Computed values

crystal & symmetry & case & theory & remark & result \\
\hline
aqueous cleavage of the Ge-O bond of Ge(OH)3-OSiH3 (a cluster model of SiGe's oxide) by two HF & - & associative mechanism, not the lowest pathway located, 3 additional explicit waters, preformed etchant complex at 1 mol/L & ωB97M-V/SMD//B3LYP-D4 & this method missed its lab check & Δ‡G at 25 °C (greatest increase from the reactants or any preceding local minimum) 40.1 kJ mol⁻¹ \\
reaction Ir(EtCp)(cod)(g) + 1/2 Si2Cl6(g) + 4 H2(g) → IrSi(s) + cyclo[C(CHCH3)CHCHCHCH](g) + 2 C2H4(g) + C2H2(g) + 2 CH4(g) + 3 HCl(g) & - & cod: 1,5-cyclooctadiene & r2SCAN+rVV10//rev-vdW-DF2 & this method missed its lab check, putting depositions too far uphill & reaction energy from total electronic energies 3.05 eV; thermodynamic driving force as ΔG of reaction at 200 °C, each gas at 1 bar -0.26 eV; thermodynamic driving force as ΔG of reaction at 300 °C, each gas at 1 bar -0.95 eV; thermodynamic driving force as ΔG of reaction at 400 °C, each gas at 1 bar -1.63 eV \\
tetragonal Ta$_{5}$Sb$_{4}$ & #87 & DFT-r2SCAN optimised crystal structure & PBEsol + Boltzmann transport with a constant mean free path & the same calculation in r2SCAN missed its lab check; a component's sign depends on the scattering that is assumed & ordinary R$_{H}$ at 295 K (H ∥ a, low-field limit, negative if electron-like) 0.441 ×10⁻¹⁰ m³/C; low-field ordinary Hall coefficient R$_{H}$ at 295 K for B ∥ c -12.9 ×10⁻¹⁰ m³/C; directional mean of the ordinary Hall coefficient for ω$_{cτ}$ ≪ 1 at 295 K (R$_{H}$ < 0 for electrons) -4.00 ×10⁻¹⁰ m³/C \\
MnP-type NiSi(010) / one sheet of graphene / MnP-type NiSi(010) junction & - & from the bottom layer upward, supercells of 3:16:3 surface cells, maximum applied strain 1.9%, layer-to-layer rotations of 10° then 10° in the close-packed rows, zigzag rows for the sheet & r2SCAN+rVV10 & an idealized interface; a lower structure may exist & net QTAIM charge per unit area of the lower NiSi 2.6 e/nm²; net Bader charge per area of the graphene -5.4 e/nm²; upper-NiSi net Bader charge per unit area 2.8 e/nm² \\
amorphous InGaZnO4 & - & O atom (bonded to 1 In, 1 Ga and 2 Zn; 3.91 Å from the defect) at interstitial H (charge -1; as a hydroxyl; nearest metals Ga at 2.4 Å, Ga at 2.5 Å, Zn at 2.8 Å, Ga at 2.9 Å and Ga at 3.1 Å) & HSE06 on r2SCAN geometries & such values missed their lab check; a learned potential made the glass; metals trap two of the electrons, and in HSE06 such forms are almost never as stable as charge +1 & ¹⁷O quadrupolar coupling constant C_Q 3.87 MHz \\
D022 Al3Nb & I4/mmm & (111) top surface, current along [1-10], single crystal with fully diffuse surfaces, D022 structure & r2SCAN + a Boltzmann size-effect model & not checked against measurements; its bulk resistivity comes from a calculation that missed its lab check & electrical resistivity at T = 295 K for a square cross-section interconnect line with 5 nm width 170 micro-ohm cm; electrical resistivity at T = 295 K for a square cross-section interconnect line with 10 nm width 101 micro-ohm cm; electrical resistivity at T = 295 K for a square cross-section interconnect line with 20 nm width 64.3 micro-ohm cm \\
4H-SiC & #186 & point defect C$_{\mathrm{i}}$, μ$_{tot}$(q = 0) = 2 μB, μ$_{tot}$(q = -1) = 1 μB, q = -1 in a metastable atomic configuration & HISS & the spin is unsure & generalized coordinate change ΔQ, charge states 0/-1 0.63 amu^½ Å; largest atomic displacement between the 0 and -1 charge states 0.05 Å \\
reaction GeH$_{2}$Br$_{2}$(g) + e⁻ → GeH$_{2}$Br⁺(g) + Br⁻(g) + e⁻ & - & - & B2GP-PLYP-D3(BJ)//ωB97X-D3(BJ) & not checked against measurements & reaction threshold energy from thermochemistry at 0 K 8.01 eV \\
AlCl3 on InP(100)(2×2) terminated by P dimers carrying one H per dimer & - & coverage 0.72 per nm², intact & r2SCAN+rVV10 & not checked against measurements & ΔE$_{ads}$ relative to ½ Al$_{2}$Cl$_{6}$(g) -1.11 eV \\
reaction SiO* → O* + Si* on Si-terminated MnP-type RhSi(011) (axes b < a < c) & - & - & harmonic transition-state theory on optB88-vdW//rev-vdW-DF2 & the same calculation in rev-vdW-DF2 missed its lab check on barriers & base-10 logarithm of the forward reaction rate constant in s⁻¹ at 200 °C -0.1; base-10 logarithm of the forward reaction rate constant in s⁻¹ at 300 °C 2.2; base-10 logarithm of the forward reaction rate constant in s⁻¹ at 400 °C 3.9; 300 °C reverse rate constant per site at unit coverages, log10(k/s⁻¹) 12.7; log10 of the probability of reaction per surface impingement from the gas at 300 °C 0.0 \\
amorphous MoO3 with 4.1 OH per nm² (a model of molybdenum's native oxide) & - & reaction O-H* + MoCl5 → O-MoCl4* + HCl at a full inhibitor layer of aniline (bound by aniline + OH* → C6H6N* + H2O; 2.7 per nm²), 1.46 nm² cell & HSE06-D3(BJ)//r2SCAN+rVV10 & not checked against measurements; a higher saddle may lie on the way; a structure isn't fully relaxed; from a constrained structure, not a true saddle; one patch of a glass that a learned potential made & ΔE‡ relative to the separated reactants -0.52 eV; E$_{TS}$ − E$_{IS}$, with the adsorbed state as initial state (IS) 0.73 eV; transition-state energy difference between the inhibited and uninhibited surfaces (inhibited − uninhibited, each at its best site) -0.40 eV \\
the gas-phase reaction Al(CH3CH(CH2)CH3)2(N(CH3)2) → Al(CH3CH(CH2)CH3)(CH3CHCH2)(N(CH3)2) + CH3 & - & - & PBE0-D3(BJ) & not checked against measurements & molar enthalpy of reaction at 298 K 320.2 kJ mol⁻¹; reaction entropy at 298 K and 1 bar 174 J/(mol K) \\
cubic BAs & #216 & (110) antiphase boundary, after in-plane translation away from the ideal configuration, under 2% in-plane biaxial compression, one fault every 30 Å & TASK on r2SCAN geometries & not checked against measurements & calculated band gap reduction 0.101 eV; VBM shift relative to the perfect crystal 0.026 eV; E$_{CBM}$ − E$_{CBM}$(perfect crystal) -0.074 eV \\
polar Pca2₁ HfO$_{2}$ containing Mg on 3.12% of cation sites together with compensating O-site vacancies on 1.56% of O sites & - & Hf$_{31}$MgO$_{63}$ SQS supercell, one configuration, matched to the polar phase's (111) plane at -1% biaxial strain, own lowest-energy orientation & HSE06 on r2SCAN+rVV10 geometries & not checked against measurements & highest occupied state relative to that of the polar Pca2_1 film (anion alignment) 0.00 eV; conduction band minimum relative to that of the polar Pca21 film (aligned at the anions) 0.00 eV \\
breaking of the Sn-O bond in a cluster model of SnO$_{2}$, Sn(OH)$_{3}$-OSn(OH)$_{3}$, on reaction with F⁻ in the aqueous phase & - & explicit solvation by 6 further H2O, 1 mol dm⁻³ etchant, mechanism in which the metal first coordinates the new ligand & PBE0-D3(BJ)/SMD//B3LYP-D4 & this method missed its lab check; rough, as its top isn't a saddle; a lower path may exist; the metal has fewer neighbors than in many solids, so may react far more easily than its film; the metal may hold too few waters; ωB97M-V's barriers on metals are below measured ones; forms with a further bridge, which can be much lower, were left out & Δ‡G at 25 °C (greatest increase from the reactants or any preceding local minimum) 68.7 kJ mol⁻¹; base-10 logarithm of the per-bond Eyring rate in s⁻¹ at 25 °C and an etchant concentration of 1 mol L⁻¹ 0.8 \\
(111) surface of aluminum carrying 0.9 Br per nm² on the terrace & - & etch step *AlBr + *Br → AlBr2(g) (the Al is an adatom, and takes Br from the terrace), simulation cell with a 1.10 nm² cross-section parallel to the surface & r2SCAN+rVV10 & not checked against measurements; the open-shell product is less sure; the saddle may be that of another motion & overall barrier height with desorption, max(E$_{j}$ − E$_{i}$) for state j after state i 2.29 eV \\
otherwise H-passivated Si(001)-2×1 surface & - & reaction Cl* + H* → HCl(g) (recombinative desorption) with one atom from each of two neighbouring top atoms that aren't dimerised (SiH-Cl and SiH-H), cell cross-section 2.36 nm² parallel to the surface & RPBE//r2SCAN+rVV10 & not checked against measurements & reaction energy ΔE$_{r}$ to the isolated products 0.42 eV; ΔE$_{rxn}$ (adsorbed products, before desorption) 0.49 eV; energy of desorption of the gaseous product -0.08 eV \\
OH-terminated amorphous HfO$_{2}$ (6.7 OH nm⁻²) & - & reaction O-[C3H9Si]* + Hf(NMe2)4 → O-Hf(NMe2)3* + [C3H9Si]NMe2 (Hf(NMe2)4 = tetrakis(dimethylamido)hafnium) at a full inhibitor layer of methoxytrimethylsilane (bound by SiMe3(OMe) + H* → SiC3H9* + CH4O; 2.5 per nm²), less one molecule per cell,, cell footprint 1.19 nm² & optB88-vdW//r2SCAN+rVV10 & not checked against measurements; one patch of a glass that a learned potential made & ΔE‡ relative to the separated reactants 0.13 eV; E$_{TS}$ − E$_{IS}$, with the adsorbed state as initial state (IS) 1.39 eV; reaction energy before product desorption, relative to the separated reactants -1.07 eV; reaction energy to the fully separated products, referenced to the separated reactants -0.71 eV \\
amorphous phase of In-Ga-Zn-O with 1:1:2 cation stoichiometry & - & In atom (bonded to 5 O; 3.77 Å from the defect) at an O vacancy (charge +2; the missing O was bonded to 1 Ga and 2 Zn; nearest metals Zn at 1.9 Å, Zn at 2.1 Å, Ga at 2.6 Å, Ga at 3.1 Å and Zn at 3.2 Å) & LAK on r2SCAN geometries & such values missed their lab check, which had only other elements; a learned potential made the glass & ¹¹⁵In quadrupole coupling C_Q (eQV_zz/h) -216 MHz \\
cubic CaF$_{2}$ & #225 & point defect B$_{\mathrm{Ca}}$ & r2SCAN with HSE06 band edges & a further charge may be stable; this method missed its lab check & most positive stable charge state 1 e; minimum stable charge q$_{min}$ -3 e \\
beta-Si$_{3}$N$_{4}$ & #176 & H$_{\mathrm{i}}$–V$_{\mathrm{N}}$ center, charge +1, spin 1/2, on the N site with 3 Si at a mean 1.73 Å, about Cs symmetry, nucleus: N with 3 Si at 1.71 to 1.74 Å, 3.8 Å from the atom with the most spin, mean of 2 alike & DFT-HSE06 & this charge is never the stable one & ¹⁴N isotropic hyperfine coupling constant 7.79 MHz; ¹⁴N dipolar HFCC A$_{dip}$ (A∥ = A$_{iso}$ + 2A_dip) 1.29 MHz; quadrupolar coupling constant C$_{Q}$ for nitrogen-14 -2.21 MHz; EFG asymmetry parameter η 0.15; site spin magnetisation (Voronoi-cell integration) 0.023 electrons; atomic s spin population ρ$_{s}$ (PAW sphere) 0.003 electrons \\
OH-terminated α-cristobalite SiO$_{2}$(101) with 4.9 single Si-OH groups per nm² & - & band of the symmetric Si-Cl stretch of Cl bonded to Si (mixed with the motion of the slab's own bonds; skeletal bend at Si bonded to three Cl and O; one mode per cell) at the reacting site after the step O-H* + Si(nPr)Cl3 → O-SiCl3* + C3H8, cell covering 1.6 square nanometres & r2SCAN+rVV10 & not checked against measurements; the product may have lower forms; less sure, as it couples to atoms that were held & out-of-plane IR intensity per cell 29 km/mol \\
beta-Ga$_{2}$O$_{3}$ & - & point defect V$_{\mathrm{O}}$, defect charge +2, 4-fold Ga site (Ga–O 1.84–1.87 Å) and 4-fold O site (O–Ga 1.87–2.08 Å) & DFT-r2SCAN & such values missed their lab check & initial-state contribution to the O 1s XPS binding-energy shift from the pristine crystal, averaged over 2 atoms 1.9 Å from the defect centre 0.64 eV; initial-state O 1s core-level binding energy shift relative to the pristine crystal for an atom 2.1 Å from the defect center 0.70 eV; mean O 1s BE shift vs. defect-free bulk in the initial-state approximation (2 atoms 3.2 Å from the defect centre, lower-valued of 2 groups at this distance) 0.81 eV; initial-state O 1s core-level binding energy shift relative to the pristine crystal for an atom 3.2 Å from the defect center (higher value of 2 inequivalent site types at that distance) 1.31 eV; initial-state contribution to the O 1s XPS binding-energy shift from the pristine crystal, averaged over 2 atoms 3.8 Å from the defect centre 0.70 eV; initial-state contribution to the O 1s XPS binding-energy shift from the pristine crystal, averaged over 3 atoms 3.9 Å from the defect centre 1.04 eV \\
bare Cu(111) & - & reaction RuO4 → RuO4* (between the inhibitors) at a full inhibitor layer of benzotriazole (bound by benzotriazole → C6H4N3* + ½ H2; 4.7 per nm²), 1.48 nm² cell & optB88-vdW//r2SCAN+rVV10 & not checked against measurements; the adsorbed precursor is ionized, so this holds only at about one per cell; the inhibitors move aside, over an unknown barrier; the top may be a constrained point on the way into the layer & E$_{TS}$ − E$_{IS}$, with the adsorbed state as initial state (IS) 1.59 eV \\